Computed values

Within r²SCAN, Ca2CuAl4Ge2 (I4/mmm) is found to have a formation energy of -0.4 eV/atom.
Tl3TbTm2Se6 (C2/m) was studied in r2SCAN+rVV10, where its formation energy equals -1.6 eV/atom.